Within r²SCAN+rVV10, the reaction WCl5 → WCl4* + Cl* (dissociative adsorption) on clean Pd(111) (1.05 nm² supercell) (remark: this method missed its lab check on barriers; its electronic state is in doubt; r2SCAN+rVV10's magnetism here may be an artefact) is found to have an activation barrier (from the adsorbed state) of 0.18 eV, a transition-state energy (relative to the separated reactants) of -3.44 eV and a reverse barrier of 0.02 eV.
The etch step (*N)3Si(OH) + H2O(g) + H2O(g) → (*N)2Si(OH)2 + *NH + H2O(g) (H2O breaking the Si-N back bond, with a second H2O as the proton's relay) on amorphous Si3N4 surface terminated with 4.3 NH2 and 4.3 NH per nm² (Si site with initial bond lengths Si-O 1.65 Å and Si-N 1.73, 1.78, 1.79 Å, breaking the 1.78 Å bond, 1.16 nm² cell) was studied in r²SCAN+rVV10 (remark: this method missed its lab check on barriers; a higher saddle may lie on the way; its edge-sharing tetrahedra may be unusually reactive; one patch of a glass that a learned potential made; one site of one small amorphous model; the surface is metastable, as it has a lower form), where its activation barrier (from the adsorbed state) equals 1.64 eV, its transition-state energy (relative to the separated reactants) equals 0.18 eV and its reverse barrier (from the adsorbed products) equals 0.87 eV.
Within r²SCAN+rVV10, the etch step CCl4(g) → CCl3 (on 1 Sr) + Cl (on 2 Sr), where the CCl3 is held only through its Cl, with no bond from its C to the surface (CCl4 breaking its C-Cl bond) on bare tetragonal SrTiO3(001), SrO-ended (1.21 nm² cell) (remark: not checked against measurements; a structure isn't fully relaxed; the path was followed in a higher electronic state) is found to have an activation barrier (from the adsorbed state) of 1.12 eV, a transition-state energy (relative to the separated reactants) of 0.38 eV, a reverse barrier of 0.10 eV and an overall barrier (largest rise from any state to a later one) of 1.12 eV.
Within HSE06-D3(BJ)//r²SCAN+rVV10, the reaction SiH2Cl* → SiHCl* + H* (decomposition of an adsorbed fragment; the group's H moves to a surface Ge atom that is three or more bonds from its site, and its Si atom bonds to a surface Ge atom that is two bonds from its site) at the two atoms of one dimer (Ge-SiH2Cl and Ge-Cl) on otherwise clean 2×1-reconstructed Ge(001) under an in-plane strain of −1.5% (2.48 nm² supercell) (remark: r2SCAN+rVV10 missed its lab check on barriers; a higher saddle may lie on the way; a lower path may exist; a state with two lone dangling bonds may have a lower, spin-polarized form; other bonds change too; the reference surface relaxed to a lower form; the surface rearranged as it relaxed) is found to have an activation barrier of 1.88 eV and a reverse barrier of 1.38 eV.
Within RPBE//r²SCAN+rVV10, the etch step CF4(g) → CF3 (on 3 W) + F (on 1 W) (CF4 breaking its C-F bond) on W-terminated WC(0001) surface, free of adsorbates (0.88 nm² supercell) (remark: not checked against measurements) is found to have an activation barrier (from the adsorbed state) of 1.41 eV, a transition-state energy (relative to the separated reactants) of 1.57 eV, a reverse barrier of 1.87 eV and an overall barrier (largest rise from any state to a later one) of 1.57 eV.
The reaction GeH4(g) → GeH3* + H* (dissociative adsorption; GeH3 goes to the C atom and H to the Si atom) at two bonded surface atoms (bare Si and bare C) on otherwise H-covered 4H-SiC(11-20) (1.07 nm² cell) was studied in HSE06-D3(BJ)//r²SCAN+rVV10 with a ωB97M-V cluster correction (remark: r2SCAN+rVV10 missed its lab check on barriers), where its activation barrier (from the adsorbed state) equals 0.28 eV, its transition-state energy (relative to the separated reactants) equals -0.16 eV, its reverse barrier equals 2.56 eV and its overall barrier (largest rise from any state to a later one) equals 0.28 eV.
The etch step CH3F(g) → CH3 (on 1 O) + F (on 3 La), with the surface's La-O formed (CH3F breaking its C-F bond) on bare (0001) face of hexagonal-phase La2O3 (cell area 1.20 nm²) was studied in r²SCAN+rVV10 (remark: not checked against measurements), where its activation barrier (from the adsorbed state) equals 1.95 eV, its transition-state energy (relative to the separated reactants) equals 1.52 eV and its reverse barrier equals 3.13 eV.
The reaction O-H* + O-Si(SiCl3)Cl2* → (O)2Si(SiCl3)Cl* + HCl (later ligand exchange; following O-H* + Si2Cl6 → O-Si(SiCl3)Cl2* + HCl; the grafted Si is bonded to one O of the surface; SiCl3 = trichlorosilyl) on mixed OH- and H-terminated Si(100)-(2×1), one of each on every dimer, OH all on one side of the dimer row (1.18 nm² supercell) was studied in ωB97M-V//r²SCAN+rVV10 (remark: r2SCAN+rVV10 missed its lab check on barriers; may be largely strain), where its activation barrier (largest rise from a minimum to a saddle) equals 1.06 eV and its reverse barrier (largest rise from a minimum to a saddle) equals 0.39 eV.
The ligand transfer F* + Si(CH3)4 → CH3* + SiF(CH3)3, which hands CH3 to a top In atom (originally bonded to 3 O and 3 F) on In2O3(111) (bixbyite, Ia-3, fluorinated surface, 3.4 F/nm²) (1.78 nm² supercell) was studied in HSE06-D3(BJ)//r²SCAN+rVV10 (remark: r2SCAN+rVV10 missed its lab check on barriers; the reagent may bind far more strongly at the surface's O), where its activation barrier (from the adsorbed state) equals 1.64 eV and its overall barrier (largest rise from any state to a later one, desorption included) equals 1.64 eV.
Within HSE06-D3(BJ)//r²SCAN+rVV10, the reaction O-GaEt2* + H2O2 → O-GaEt(OOH)* + C2H6 (co-reactant's ligand exchange; following O-H* + GaEt3 → O-GaEt2* + C2H6; the grafted Ga is bonded to one O and one OH of the surface) on α-cristobalite SiO2(101) with a single-silanol surface concentration of 4.9 × 10¹⁴ cm⁻² (cell area 1.63 nm²) (remark: r2SCAN+rVV10 missed its lab check on barriers) is found to have an activation barrier (from the adsorbed state) of 1.17 eV, a transition-state energy (relative to the separated reactants) of 0.37 eV and a reverse barrier (from the adsorbed products) of 1.22 eV.
The reaction OMe* → H2C=O* + H* (ligand's decomposition on a metal; following MeOH → OMe* + H) on bare Pt(111) (1.07 nm² cell) was studied in rev-vdW-DF2//r²SCAN+rVV10 (remark: its electronic state is in doubt), where its activation barrier equals 0.15 eV and its reverse barrier equals 0.34 eV.
The reaction Ga(C2H5)2* → GaC2H5* + H* + C2H4(g) (β-hydride elimination; the group's β H atom goes to a surface Al atom that is three or more bonds from its site) at two bonded surface atoms (Al-H and As-Ga(C2H5)2) on otherwise clean AlAs(110) (1.36 nm² cell) was studied in rev-vdW-DF2//r²SCAN+rVV10 (remark: not checked against measurements), where its activation barrier equals 1.19 eV, its reverse barrier (from the adsorbed products) equals 0.52 eV and its overall barrier (largest rise from any state to a later one, desorption included) equals 1.19 eV.
The ligand transfer F* + BBr3 → Br* + BFBr2, which hands Br to a top Sc atom (originally bonded to 5 F) on five-coordinate site of ScF3(100) (1.62 nm² supercell) was studied in rev-vdW-DF2//r²SCAN+rVV10 (remark: r2SCAN+rVV10 missed its lab check on barriers; a higher saddle may lie on the way; a lower path may exist; the saddle covers only a later part of the step), where its activation barrier (from the adsorbed state) equals 0.27 eV and its transition-state energy (relative to the separated reactants) equals -0.88 eV.
Within RPBE//r²SCAN+rVV10, the etch step (*NH)2(*O)Si(OH) + HF(g) → (*NH)2(*O)SiF + H2O(g) (HF replacing OH) on amorphous Si2N2O with 1.7 NH2, 3.4 OH and 3.4 NH per nm² (at the Si that starts bonded to O at 1.62, O at 1.66, N at 1.70 and N at 1.73 Å, whose 1.62 Å bond breaks, 1.18 nm² cell) (remark: r2SCAN+rVV10 missed its lab check on barriers; its edge-sharing tetrahedra may be unusually reactive; one patch of a glass that a learned potential made; one site of one small amorphous model; the surface is metastable, as it has a lower form) is found to have an activation barrier (from the adsorbed state) of 1.58 eV.
The ligand transfer F* + AlCl3 → Cl* + AlFCl2, which hands Cl to a top Ga atom (originally bonded to 5 F) on GaF3(01-12) at its fivefold site (2.01 nm² cell) was studied in ωB97M-V//r²SCAN+rVV10 (remark: r2SCAN+rVV10 missed its lab check on barriers; no saddle was found; the ligand ends on another atom), where its activation barrier (from the adsorbed state) equals 2.01 eV.
Within rev-vdW-DF2 on r²SCAN+rVV10 geometries, the reaction Si-O + H2O → Si-OH + H-O of one molecule with one Si-O bond in TiSi2O6 in non-crystalline form (for one representative 1.61 Å Si–O bond, attacked Si coordinated by 4 O, leaving O by 2 Si, Si–O–Si angle 134°) (remark: barely checked against measurements; a learned potential made the glass; other bonds change too; probably about 0.2 eV too low, to judge by coupled cluster on molecules; the search is unsure in glasses with a metal; includes the molecule's move from another atom, where it may react more easily; the attacked bond doesn't fully break) is found to have an activation barrier (from the molecule's lowest state beside the bond) of 2.01 eV.